DFT results

LDA gives the P$_{Ge}$ defect (site 2 of 6) in Ge$_6$Si$_5$C in Pm (1-in-12 replacement) a density of states within about 0.4 eV of the Fermi energy of 0.147 states/eV per atom.
WC gives the neutral B$_{i}$ defect in Y$_3$Au$_2$Al in P4/mmm (supercell of 24 atoms) a density of states within about 0.4 eV of the Fermi energy of 0.600 states/eV per atom.